- ZnInGaO4 [R3m], Sc incorporated on the Ga sublattice (ScGa), ordered model, neutral, 1e20 defects/cm³, averaged over directions: r2SCAN + T-matrix and Boltzmann transport (remark: this method missed its lab check; the real, disordered material conducts heat much less well) phonon thermal conductivity k_ph at 300 K for a Casimir length of 20 nm 5.65 W/(m·K), phonon thermal conductivity k_ph at 300 K for a Casimir length of 100 nm 10.2 W/(m·K), phonon thermal conductivity k_ph at 300 K for a Casimir length of 1000 nm 17.2 W/(m·K)
- a single Ru adatom on Co(0001) with In in a quarter of its top layer: transition-state theory on r2SCAN+rVV10 with RPBE's prefactor (remark: not checked against measurements; the adatom is metastable, as it's lower once it enters or rearranges the surface; the added element's arrangement is assumed) single-path hopping rate in the most favorable direction at 25 °C 1.3e-06 s⁻¹, single-path hopping rate in the most favorable direction at 100 °C 0.0061 s⁻¹, single-path hopping rate in the most favorable direction at 250 °C 95 s⁻¹, single-path hopping rate in the most favorable direction at 400 °C 20000 s⁻¹
- complex of one Hf-site Al dopant and one O vacancy at the (011)-oriented head-to-tail 90° domain wall of polar orthorhombic Hf0.5Zr0.5O2 (Pca21), a twin that exchanges b and c, by the operation (a,c,b), cations ordered in planes that alternate along a, charge +1, defect at (0, 0, 0) and (0.25, -0.25, -0.25) of the non-polar parent's cell, 3-fold O site, one defect per 75 Å² of wall, wall moving with oxygen staying in its cation tetrahedron: r2SCAN on r2SCAN+rVV10 geometries (remark: not checked against measurements) E_b of the pristine domain wall (same wall area) 0.054 eV
- (CH3)3CNH adsorbed on Si-terminated hexagonal MoSi2(10-11): optB88-vdW//rev-vdW-DF2 (remark: the same calculation in rev-vdW-DF2 missed its lab check) E_f [CH4(g)/NH3(g)/H2(g) reference] 1.18 eV
- initially unpassivated aluminum (110) surface with bromine adsorbed to an areal density of 17.8 atoms/nm², reaction 1/2 Br2(g) → Br(surface), 0.90 nm² cell: r2SCAN+rVV10 (remark: this method missed its lab check; a rebuilt layer, which a real surface needn't reach) integral reaction energy at this coverage, averaged from zero coverage -1.82 eV, interval-averaged reaction energy (coverage from 13.3/nm² to the current coverage) -1.29 eV
- monoclinic (P21/c) ZrO2 with Al on 6.25% of the cation sites, Ge on 3.12% of the cation sites and compensating vacancies on 1.56% of the O sites, stress-free, one quasi-random Zr29Al2GeO63 cell: r2SCAN (remark: not checked against measurements) shortest pseudocubic lattice parameter 5.120 Å, median of the three pseudocubic lattice parameters 5.159 Å, maximum pseudocubic lattice parameter 5.345 Å
- pristine (0001) facet of α-phase Al2O3, C atom (bonded to 3 H and C; one of 2 alike) of intact adsorbed GaEt3, coverage 0.73 per nm²: PBEsol ΔSCF on r2SCAN+rVV10 geometries (remark: not checked against measurements; at best metastable, as a reacted form is lower) carbon 1s core-electron binding energy shift (ΔCEBE) relative to the C site bonded to 3 H and one C in gaseous Ga(C2H5)3 -0.60 eV
- reaction Rh(acac)3* → Rh(acac)2* + acac* on Al/Rh-terminated RhAl(110), acac: acetylacetonate: r2SCAN+rVV10//rev-vdW-DF2 (remark: this method puts whole depositions too far uphill) energy of reaction with all species adsorbed separately -2.70 eV
- amorphous In-Zn-O with In:Zn = 1:3, O vacancy (charge +1; the missing O was bonded to 2 In and 2 Zn; nearest metals Zn at 1.8 Å, Zn at 2.3 Å, In at 2.4 Å, In at 2.6 Å and Zn at 2.8 Å): r2SCAN (remark: not checked against measurements; a learned potential made the glass; it may ionize in a larger cell; this form is never the stable one in HSE06) standard deviation of the full EPR spectrum due to In, Ga and H hyperfine splittings 38.8 mT, rms EPR linewidth ΔB_rms (whole pattern, In, Ga and H hyperfine structure, top-contributing nucleus left out) 32.9 mT, spin participation ratio (as a fraction of a cell of about 150 atoms) 0.107
- gaseous BH3(OMe2), name: (dimethyl ether)trihydridoboron: binary-encounter-Bethe (BEB) theory on Hartree-Fock orbitals with an ωB97M-V threshold (remark: not checked against measurements) peak value of the total electron ionisation cross-section Q_ion 10.1 Å², electron ionization (EI) cross-section peak energy 76 eV
- ALD surface step N2H4* + Cl* → NH2NH* + HCl* on Rh(111) with 4.0 nm⁻² of preadsorbed Cl, 1.01 nm² cell: harmonic transition-state theory on r2SCAN+rVV10//rev-vdW-DF2 (remark: the same calculation in rev-vdW-DF2 missed its lab check on clean surfaces' barriers; the slab's lower magnetic state isn't used) log10 of the forward reaction rate per site in s⁻¹ at unit coverages and 200 °C 0.3, log10 of the forward reaction rate per site in s⁻¹ at unit coverages and 300 °C 2.7, log10 of the forward reaction rate per site in s⁻¹ at unit coverages and 400 °C 4.4
- Ca:HfO2 in the non-polar Pbcn phase, with Ca on 3.12% of cation sites and compensating V_O on 1.56% of O sites, clamped to the polar phase's (001) plane at -2% biaxial strain, in its own lowest orientation, one quasi-random Hf31CaO63 cell: HSE06 on r2SCAN+rVV10 geometries (remark: not checked against measurements) HOMO offset relative to the polar Pca2_1 film, with levels aligned at the anions -0.29 eV, CBM position referenced to the CBM of the polar Pca21 film, using anion alignment -0.23 eV
- SiH2(NHtBu)2 adsorbed on amorphous SiO2 with 4.1 Si-CH3 per nm², coverage 0.69 per nm², intact: rev-vdW-DF2//r2SCAN+rVV10 (remark: not checked against measurements; one small patch, and a learned potential made the glass) adsorption energy (negative if bound) -0.63 eV
- clean (110) facet of Mo, reaction CF3COOH → C2OF3* + O* + H* (in which further bonds part too), 1.12 nm² cell, gas at 10 Pa: transition-state theory on optB88-vdW//r2SCAN+rVV10 (remark: r2SCAN+rVV10 missed its lab check on sticking probabilities) Arrhenius activation energy for reaction from the adsorbed state (250 °C) 0.51 eV, log10 of the surface reaction rate constant relative to the adsorbed state, k in s⁻¹, T = 250 °C 8.3, log10 of the reaction probability at 250 °C 0.0
- zinc-blende SiGe [F-43m], vacancy of Ge next to interstitial F, an ordered alloy, charge -1, spin 1, about Cs symmetry, nucleus: F with 1 Si at 1.63 Å, part of the defect, 2.84 Å from the atom with the most spin: HSE06 (remark: rough, as it's sensitive to the k-mesh; in a test radical the isotropic part was over 25% off the all-electron value) ¹⁹F isotropic hfc constant -4.13 MHz, anisotropic hf coupling A_aniso of ¹⁹F (A∥ = A_iso + 2A_aniso) -5.83 MHz
- amorphous Ga-Zn-O with Ga:Zn = 1:2, Zn atom (bonded to 4 O; 3.11 Å from the defect) at an O vacancy holding one H (charge +1; as H on metal; the missing O was bonded to 2 Ga and 1 Zn; nearest metals Ga at 1.7 Å, Zn at 2.9 Å, Ga at 3.0 Å, Zn at 3.4 Å and Zn at 3.4 Å): r2SCAN (remark: not checked against measurements; a learned potential made the glass; without the cell's charged background, about 0.2 eV higher per unit of positive charge; with the core hole its sign may differ) initial-state ΔBE(Zn 1s) vs. the Zn mean in the defect-free film 0.17 eV, Zn 1s binding energy shift without final-state effects, relative to the same atom in the absence of the defect -0.12 eV
- hydroxylated m-HfO2(-111) slab with 2.3 singly coordinated and 2.3 bridge-bonded OH groups per nm² of surface, N atom (in C6H18HfN3; bonded to 2 C and Hf, and to Hf of the surface; one of 2 alike) of the adsorbed product of the step O-H* + HfCp(NMe2)3 → O-Hf(NMe2)3* + CpH, coverage 0.76 per nm²: PBEsol ΔSCF on r2SCAN+rVV10 geometries (remark: not checked against measurements; the product may have lower forms) N 1s binding energy shift vs. N bound to 2 C and Hf in HfCp(NMe2)3 vapor 0.05 eV
- Ag occupying a single Ru vacancy in CsCl-type RuSi, 2.2 Å below the mixed Ru–Si termination of the (110) surface: BEEF-vdW on rescaled rev-vdW-DF2 geometries (remark: the same calculation in rev-vdW-DF2 missed its lab check on pure metals) Ag-for-Ru substitution energy vs. solid silver and ruthenium 2.68 eV
- a-InGaZnO (In:Ga:Zn = 1:3:2), Zn atom (bonded to 4 O at 1.89 to 2.01 Å), defect-free, quenched sample 1: r2SCAN with semicore states (remark: such values missed their lab check; a learned potential made the glass; the sign means little, as η is near 1) ⁶⁷Zn NQCC (C_Q) 17.6 MHz
- uncovered (111) face of iridium, C atom (bonded to 2 H, C and Al) of intact adsorbed AlEt3, coverage 0.98 per nm²: r2SCAN on r2SCAN+rVV10 geometries (remark: partly dissociated, with a bond stretched by over 18%) ground-state Bader charge of C -0.65 e, QTAIM charge of C in the presence of the core hole, including the hole's charge -1.29 e, Bader electron gain ΔN of the adsorbate in response to core ionization (overestimates the transferred charge) 0.53
- interstitial fluorine in amorphous indium zinc oxide (In:Zn = 2:1), at a site where it rests at charge -1 as a fluoride ion, with F bonded to Zn at 2.04 Å, In at 2.21 Å, In at 2.54 Å, Fermi level at the conduction band minimum, against ½F2: HSE06 (relaxed in HSE06) (remark: a learned potential made the glass; not checked against measurements; one site in one model) E_f (q = -1) -2.40 eV
- the gas-phase abstraction Ru(EtCp)(dmpd) + OH → Ru(cyclo[C(CH2CH2)CHCHCHCH])(dmpd) + H2O, dmpd: 2,4-dimethylpentadienyl: PBE0-D3(BJ)//ωB97X-D3(BJ) (remark: the same calculation in ωB97M-V missed its lab check on activation energies; the saddle lies below the separated products) activation enthalpy ΔH‡ at 298 K for the doublet pathway from isolated reactants -32.4 kJ mol⁻¹
- the gas-phase dissociative ionization e⁻ + AgMe → Ag⁺ + CH3 + 2 e⁻: r2SCAN-D4//ωB97X-D3(BJ) (remark: not checked against measurements) thermodynamic threshold energy at 0 K 9.53 eV
- reaction SiH2OC(CH3)(CHC(CH3)(O))* → SiHOC(CH3)(CHC(CH3)(O))* + H* on Sc/Si-terminated ScSi(010) (axes c < a < b): RPBE//rev-vdW-DF2 (remark: not checked against measurements; the program warned about an electronic state) energy of reaction with all species adsorbed separately -0.27 eV
- the reaction CH2C* → CH2* + C* on Ru(0001): harmonic transition-state theory on rev-vdW-DF2 (remark: this method missed its lab check on barriers) log10 of the forward rate constant in s⁻¹ at 200 °C -1.6, log10 of the forward rate constant in s⁻¹ at 300 °C 1.0, log10 of the forward rate constant in s⁻¹ at 400 °C 2.8, log10(k_rev/s⁻¹) at 300 °C, per site at unit coverages 1.7
- isolated neutral C–W diatomic system, lowest electronic state found, spin-unrestricted: scalar-relativistic r2SCAN N↑ − N↓ at 0.2 Å separation 0.00, N↑ − N↓ at 0.25 Å separation 0.00, N↑ − N↓ at 0.3 Å separation 0.00, N↑ − N↓ at 0.35 Å separation 0.00, N↑ − N↓ at 0.4 Å separation 0.00, N↑ − N↓ at 0.45 Å separation 0.00
- Al5 cluster on Pt(111), unreacted with the surface: RPBE (remark: the same calculation in r2SCAN+rVV10 missed its lab check) energy of the heaped or upright form less the flat-lying form 1.38 eV
- SrCu2Ga [R-3m]: PBEsol (remark: not checked against measurements) specific Sharvin conductance, (0001) plane 0.282 ×10¹⁵ S/m², specific Sharvin conductance, (10-10) plane 0.737 ×10¹⁵ S/m², specific Sharvin conductance, (11-20) plane 0.723 ×10¹⁵ S/m², specific Sharvin conductance, (10-11) plane 0.725 ×10¹⁵ S/m², ballistic conductance per area, mean over all planes 0.623 ×10¹⁵ S/m²
- the gas-phase dissociative electron attachment e⁻ + Ir(OMe)2 → Ir(OMe)⁻ + OCH3: r2SCAN-D4//ωB97X-D3(BJ) (remark: not checked against measurements; a ground state's spin is unsure) thermodynamic threshold energy at 0 K 2.33 eV
- gas-phase reaction Hf(CH3O)3Cp + cyclo[OSiH2OSiH2] → Hf(OSiH2OSiH2(cyclo[CHCHCHCHCH]))(CH3O)3, second reactant: a molecular model of a siloxane ring of two Si; surface modeled: silica: ωB97X-D3(BJ) r_Hf–C (broken bond, product geometry) 3.61 Å, MBO of the broken Hf–C bond in the product 0.10, r(Hf–O) for the bond formed in the product 1.98 Å, Mayer bond order of the new Hf-O bond in the product 0.87, r(Si–C) for the bond formed in the product 1.90 Å, Mayer bond order of the new Si-C bond in the product 0.91
- amorphous In-Ga oxide (In:Ga = 1:5), O atom (bonded to 1 In and 2 Ga at 1.82 to 2.20 Å), defect-free, quenched sample 2: LAK on r2SCAN geometries (remark: such values missed their lab check; a learned potential made the glass) ¹⁷O quadrupolar coupling constant C_Q 5.91 MHz
- gas-phase reaction HCl + Si(CH3)(OSiH3)3 → CH4 + SiCl(OSiH3)3, second reactant: a molecular model of a methyl; surface modeled: a low-k organosilicate: ωB97M-V//ωB97X-D3(BJ) (remark: not checked against measurements) activation enthalpy at 298 K relative to the separated reactants on the singlet surface 153.3 kJ mol⁻¹